Computed values

When diffusion of the pair of substitutional Si and a vacancy on Ti sites along the Σ5 (310)[001] symmetric tilt grain boundary in rock-salt TiN is calculated with DFT-PBEsol (remark: not checked against measurements), the E_seg relative to the same defect in bulk TiN (negative = bound) is -0.87 eV.